Computed values

[DFT-PBEsol] VTiGe4 [C2/m]: volume per atom = 15.0 Å³/atom
[r2SCAN+D3(BJ)] Ba5SrZrO8 [Immm]: volume per atom = 20.1 Å³/atom
[DFT (r2SCAN)] AlN [Fm-3m], -1.2% biaxial strain in the (001) plane: calculated energy gap = 5.50 eV [measured: unstrained AlN (phase not stated): band gap = 5.9 eV (298 K, listed as indirect)]
[DFT-PBEsol] Sr2RuHgO6 [C2/m], in the Sr2RuZnO6 lattice: lowest Γ-point phonon frequency excluding acoustic modes (imaginary reported as negative) = -124.0 1/cm
[DFT (LDA)] Na2IrNi [R3m]: DOS within ~0.2 eV of EF = 0.987 states/eV per atom, ⟨vF⟩ = 1.752 10⁵ m/s, spin polarization near the Fermi level = -55.42 %, maximum local spin moment = 0.521 Bohr magnetons
[PBEsol+U] ZnCrF6 [R-3], +2.4% [0001] uniaxial strain, lateral dimensions fixed: net magnetization = 0.25 μ_B/atom
[r2SCAN+rVV10] MnPt [Pmma]: formation energy = -0.66 eV atom⁻¹
[DFT-PBEsol] BaAlSb2O8 [P-3m1] (remark: without LO-TO splitting): top zone-centre optical mode = 848 1/cm
[DFT-PBEsol] TiNb5W2Al4 [I4mm]: volume per atom = 16.3 Å³/atom
[vdW-DF2] Na3Au3H4F2 [Cm]: formation energy = -1.00 eV atom⁻¹
[hybrid DFT (HSE06)] BePbZnCdS4 [I-4] (remark: doubtful: the cell and its end members may not have kept one structure): E_mix (ref. BePbZn2S4 and BePbCd2S4, both I-42m) = -5.626 meV per atom
[SCAN+rVV10] SnVS3Se [P3m1]: DOS within ~0.2 eV of EF = 0.297 states/eV per atom, spin polarization near the Fermi level = 42.05 %, maximum local spin moment = 1.339 Bohr magnetons
[DFT-PBEsol] Li3GaP2O8 [C2/m] (remark: without LO-TO splitting): top zone-centre optical mode = 1164 1/cm
[DFT (r2SCAN)] AuZnAl4 [I41/amd], in the NiZnAl4 lattice: ρph(300 K) in the ab plane = 5.927 μΩ cm, e-ph resistivity at 300 K (I ∥ c) = 6.706 μΩ cm, electron-phonon coupling parameter = 0.232, electronic MFP λe (T = 300 K) = 26.93 nm
[DFT-PBEsol] RuCu3 [Pm-3m]: lowest Γ-point phonon frequency excluding acoustic modes (imaginary reported as negative) = 159.3 1/cm, electron-phonon coupling parameter = 0.410, electronic MFP λe (T = 300 K) = 3.848 nm
[DD-RSH-CAM+SOC] corundum-type indium sesquioxide, ε_biax = -0.75% in the (11-20) plane: calculated minimum direct band gap = 3.844 eV [measured: unstrained In2O3 (bixbyite, Ia-3): band gap = 2.9 eV]